Hf2Ta3 (C2/m), (100) surface, 20.7 Å film; rev-vdW-DF2; calculated bandgap: 0.0 eV